{"compound": "NbSnS4", "space_group": "P2/m", "system": "neutral Sn interstitial, 24-atom cell", "method": "r2SCAN+D3(BJ)-ATM", "near-Fermi-level density of states (DOS, window half-width ≈ 0.4 eV) [states/eV per atom]": 0.314}
{"compound": "Fe3MnPtNi", "space_group": "P4mm", "system": "(110) surface, 5.4 Å thick film", "method": "BLYP", "work function φ [eV]": 4.12}
{"compound": "TiB", "space_group": "Pnma", "system": "(001) surface, 9.1 Å film", "method": "DFT (PBE)", "work function φ [eV]": 3.68}
{"compound": "KH (potassium hydride)", "space_group": "Fm-3m", "system": "(110) surface, 11.9 Å thick film", "method": "HSE06 hybrid DFT", "calculated VBM–CBM gap [eV]": 3.27}